Calculated properties

Q: What does TM give for WPd2 (space group Immm) (on the lattice of NbPd2)?
A: The computed energy gap is 0.00 eV.